When an iodine substitutional on tellurium (site 2 of 5) in La4SbTe7 [P-4m2] (1/14 substitution) is calculated with DFT-PBEsol, the density of states within about 0.4 eV of the Fermi energy is 0.206 states/eV per atom.

When HfOsP [P31m] is calculated with DFT (r2SCAN), the a-axis length is 6.377 angstrom and the c is 3.833 angstrom.

When the (11-20) TiAuAl surface [P-6m2] (thickness t = 8.7 Å) is calculated with EAM (force field), the γ_surf is 0.97 J/m^2.

When Y3PTe2 [P-3m1] is calculated with hybrid DFT (HSE06), the calculated electronic band gap is 0.00 eV.